DFT results

We ran PBEsol on CaN<sub>4</sub> (space group Pnma) and found that its magnetic moment per atom is 0.0 Bohr magnetons per atom. When Pt<sub>3</sub>Ti<sub>5</sub> (space group P6<sub>3</sub>/mcm) is calculated with r2SCAN, the magnetic moment per atom is 0.0 Bohr magnetons per atom. When VB2O5 (space group Amm2) is calculated with r2SCAN+U, the magnetic moment per atom is 0.0 Bohr magnetons per atom. When PtGa (space group P63/mmc) is calculated with r2SCAN, the magnetic moment per atom is 0.0 Bohr magnetons per atom. We ran r2SCAN+rVV10 on As<sub>2</sub>Cd<sub>3</sub>Si<sub>2</sub>Te<sub>4</sub> (space group I-42d) and found that its magnetic moment per atom is 0.0 Bohr magnetons per atom. When mullite-type Al<sub>4</sub>Bi<sub>2</sub>O<sub>9</sub> is calculated with r2SCAN+rVV10, the magnetic moment per atom is 0.0 Bohr magnetons per atom. We ran r2SCAN on Co<sub>3</sub>Nb<sub>2</sub>Sn<sub>2</sub> (space group R3m) and found that its magnetic moment per atom is 0.4 Bohr magnetons per atom. When ordered Hg0.5Zn0.5SiAs1.5P0.5 (space group P1) is calculated with r2SCANh, the magnetic moment per atom is 0.0 Bohr magnetons per atom. We ran HSE06 on CSi (space group Pm-3n) and found that its magnetic moment per atom is 0.0 Bohr magnetons per atom. When CaHgSe2 (space group R-3m) is calculated with r2SCAN, the magnetic moment per atom is 0.0 Bohr magnetons per atom. We ran r2SCAN on AgCdPt<sub>2</sub> (space group I4/mmm) and found that its magnetic moment per atom is 0.0 Bohr magnetons per atom. We ran r2SCAN+rVV10 on BaIn4Te7 (space group P4/mbm) and found that its magnetic moment per atom is 0.0 Bohr magnetons per atom.